Simulation summary

Mo3Al in Pm-3n, Na migration by the vacancy mechanism, on Mo's site, paired with a vacancy of Mo, rich limits set by the pure elements or spontaneous vacancies, ignoring other compounds / r2SCAN (remark: this method missed its lab check; an upper bound; diffusion in real samples may be far faster) / E_a for diffusion, equilibrium c_v, Mo-rich 5.88 eV / E_a for diffusion, equilibrium c_v, Al-rich 5.54 eV
HfB₂ in No. 191, vacancy-assisted Nb migration, on Hf's site, paired with a vacancy of Hf, rich limits set by the pure elements or spontaneous vacancies, ignoring other compounds / optB86b-vdW on r2SCAN geometries (remark: the same calculation in r2SCAN missed its lab check; may not be converged with the cell's size; diffusion in real samples may be far faster) / E_a for diffusion, equilibrium c_v, Hf-rich 11.41 eV / E_a for diffusion, equilibrium c_v, B-rich 8.29 eV
W in No. 223, vacancy-assisted Fe migration, on W's site, paired with a vacancy of W / r2SCAN (remark: this method missed its lab check on differences between solutes) / activation energy of diffusion with equilibrium vacancies 6.73 eV / extrinsic diffusion activation energy (fixed vacancy concentration) 2.96 eV
AlRu in No. 221, vacancy-assisted In migration, on Ru's site, paired with a vacancy of Ru, rich limits set by the pure elements or spontaneous vacancies, ignoring other compounds / RPBE on r2SCAN geometries (remark: the same calculation in r2SCAN missed its lab check; an upper bound; diffusion in real samples may be far faster) / E_a for diffusion, equilibrium c_v, Ru-rich 3.65 eV / E_a for diffusion, equilibrium c_v, Al-rich 2.38 eV
Rh in No. 225, vacancy-assisted Ca migration, on Rh's site, paired with a vacancy of Rh / RPBE on r2SCAN geometries (remark: the same calculation in r2SCAN missed its lab check on differences between solutes) / activation energy of diffusion with equilibrium vacancies 2.91 eV / extrinsic diffusion activation energy (fixed vacancy concentration) 1.15 eV
Zr in No. 194, vacancy-assisted Cd migration, on Zr's site, paired with a vacancy of Zr / PBEsol on r2SCAN geometries (remark: the same calculation in r2SCAN missed its lab check on differences between solutes) / activation energy of diffusion with equilibrium vacancies 2.90 eV / extrinsic diffusion activation energy (fixed vacancy concentration) 0.72 eV
IrSi in Pnma, Rh migration by the vacancy mechanism, on Ir's site, paired with a vacancy of Ir, axes b < a < c, rich limits set by the pure elements or spontaneous vacancies, ignoring other compounds / PBEsol on r2SCAN geometries (remark: the same calculation in r2SCAN missed its lab check; an upper bound; diffusion in real samples may be far faster) / E_a for diffusion, equilibrium c_v, Ir-rich 4.71 eV / E_a for diffusion, equilibrium c_v, Si-rich 3.26 eV
TaSi₂ in No. 180, vacancy-assisted Fe migration, on Ta's site, paired with a vacancy of Ta, rich limits set by the pure elements or spontaneous vacancies, ignoring other compounds / PBEsol on r2SCAN geometries (remark: the same calculation in r2SCAN missed its lab check; an upper bound; a lower path may be missing; diffusion in real samples may be far faster) / E_a for diffusion, equilibrium c_v, Ta-rich 8.50 eV / E_a for diffusion, equilibrium c_v, Si-rich 6.76 eV
VN in No. 187, vacancy-assisted La migration, on V's site, paired with a vacancy of V, rich limits set by the pure elements or spontaneous vacancies, ignoring other compounds / RPBE on r2SCAN geometries (remark: the same calculation in r2SCAN missed its lab check; a structure wasn't relaxed in its final electronic state; diffusion in real samples may be far faster) / E_a for diffusion, equilibrium c_v, V-rich 5.20 eV / E_a for diffusion, equilibrium c_v, N-rich 3.25 eV
AlRh in No. 221, vacancy-assisted Ge migration, on Rh's site, paired with a vacancy of Rh, rich limits set by the pure elements or spontaneous vacancies, ignoring other compounds / optB86b-vdW on r2SCAN geometries (remark: the same calculation in r2SCAN missed its lab check; an upper bound; diffusion in real samples may be far faster) / E_a for diffusion, equilibrium c_v, Rh-rich 4.81 eV / E_a for diffusion, equilibrium c_v, Al-rich 3.08 eV